At the AM05 level, Li2TaSbO6 (R-3) shows a formation energy of -2.11 eV/atom. According to MACE-MPA-0 (machine-learned potential), a 2D slab of ScGe2SbS5 (+0.5% equibiaxial in-plane strain) has an energy relative to the unstrained cell of 0.313 meV/atom and a mean in-plane stress, positive in tension of 0.702 N/m. According to LDA, AlAsO4 (I-4, tetragonal) has a calculated smallest direct gap of 4.336 eV. At the PBE level, Au3PdCu4Sn4 (Amm2, orthorhombic) (-1.5% uniaxial deformation along [100]) shows a density of states within about 0.4 eV of the Fermi level of 0.321 states/eV per atom and a uniaxial stress, positive in tension of -1.835 GPa. According to PBE, Bi2FeAlO6 (P4/mmm, tetragonal) has a formation energy of -1.50 eV/atom. At the PBEsol level, a 2D slab of BiSbS3 (at the lattice parameters of BiSbSe3) (remark: doubtful) shows an ionization potential of 6.18 eV. At the LDA level, HfW3O8 (Immm) (remark: doubtful: it includes the strain energy of another functional's geometry) shows a formation energy of -2.59 eV/atom. At the r2SCAN level, In4PAs3 (P-43m, cubic) shows a lattice constant a of 6.057 Å, a density of 5.344 g/cm³ and a mean distance to the nearest neighbour of 2.602 Å. According to LDA, AgInAsCl (I2_12_12_1, orthorhombic) (remark: doubtful: the gap is so narrow that the bands may be crossed or inverted) has a calculated band gap of 0.03 eV. At the PBE+D3(BJ) level, BeBrCl (Pbam, orthorhombic) (-3% uniaxial deformation along [001]) shows a hole mass (harmonic mean over directions) of 2.366 m_e, an energy relative to the unstrained cell of 3.879 meV/atom and a uniaxial stress, positive in tension of -1.601 GPa. At the PET-OMAD-S (machine-learned potential) level, RbKTiCl6 (F-43m, cubic) (+1% uniaxial deformation along [001]) shows an energy relative to the unstrained cell of 0.122 meV/atom and a uniaxial stress, positive in tension of 0.145 GPa. At the PBE level, Ba2TiRuO6 (Amm2, orthorhombic) (remark: doubtful) shows a magnetic moment of 0.07 μB/atom. According to SevenNet-0 (machine-learned potential), MgPb (P4/mmm, tetragonal) (+3.6% biaxial strain in (001), no Poisson relaxation) (remark: doubtful: it relaxed to a cell whose proportions differ from the given one's by over 8%) has a lowest optical phonon at the zone centre (negative if imaginary) of 91.42 cm⁻¹. At the r2SCAN level, InGa4Sb5 (I-4m2, tetragonal) shows a formation energy of -0.22 eV/atom. According to PET-OMat-S (machine-learned potential), Ru5Rh (P-6m2, hexagonal) has a formation energy of 0.00 eV/atom. At the WC level, Ca2ZnGe (Fmmm, orthorhombic) shows a calculated band gap of 0.00 eV.